DFT results

* missing oxygen atom in amorphous In-Ga-Sn oxide with In, Ga and Sn in the atomic ratio 1:1:1, mean over sites: HSE06 (remark: a learned potential made the glass; probably too shallow; leaves out levels buried in the valence band, so may be too shallow; some of its traps are shallow in r2SCAN, and may ionise in a larger cell) filled Kohn-Sham defect level relative to the conduction band minimum (charge 0) -1.28 eV
* H_i in a-In-Nb-O (In:Nb = 5:1), mean over sites: HSE06 (remark: a learned potential made the glass; not checked against measurements; leaves out levels buried in the valence band, so may be too shallow; some of its traps are shallow in r2SCAN, and may ionise in a larger cell) filled Kohn-Sham defect level relative to the conduction band minimum (charge -1, as a hydroxyl beside two trapped electrons) -1.29 eV
* interstitial H in amorphous Sn-Zn oxide (Sn:Zn = 1:2), mean over sites: HISS (remark: a learned potential made the glass; not checked against measurements; leaves out levels buried in the valence band, so may be too shallow; some of its traps are shallow in r2SCAN, and may ionise in a larger cell) filled Kohn-Sham defect level relative to the conduction band minimum (charge -1, as a hydroxyl beside two trapped electrons) -1.50 eV
* interstitial H in amorphous Ga-Sn-Zn oxide (Ga:Sn:Zn = 1:2:4), mean over sites: HISS (remark: a learned potential made the glass; not checked against measurements; leaves out levels buried in the valence band, so may be too shallow) filled Kohn-Sham defect level relative to the conduction band minimum (charge -1, as a hydroxyl beside two trapped electrons) -1.79 eV
* an O vacancy in amorphous In-Si oxide (In:Si = 14:1), mean over 11 sites with 4 In around the O site: HSE06 (remark: a learned potential made the glass; probably too shallow; leaves out levels buried in the valence band; some of its traps are shallow in r2SCAN, and may ionise in a larger cell) filled Kohn-Sham defect level relative to the conduction band minimum (charge 0) -0.62 eV
* oxygen vacancy (V_O) in amorphous indium lanthanum oxide with In:La = 5:1, mean over sites: HISS (remark: a learned potential made the glass; leaves out levels buried in the valence band, so may be too shallow; some of its traps are shallow in r2SCAN, and may ionise in a larger cell) filled Kohn-Sham defect level relative to the conduction band minimum (charge 0) -1.44 eV
* oxygen vacancy (V_O) in amorphous indium tungsten oxide with In:W = 5:1, mean over 6 sites with 3 In around the O site: HSE06 (remark: a learned potential made the glass; probably too shallow; leaves out levels buried in the valence band) filled Kohn-Sham defect level relative to the conduction band minimum (charge 0) -1.69 eV